Formula & Symmetry & Case & Functional & Surface energy σ [J/m^2] \\
\hline
Cs2NaTiBr6 & Fm-3m & (110) facet, 15.4 Å film & PET-OMat-S (machine-learned potential) & 0.13 \\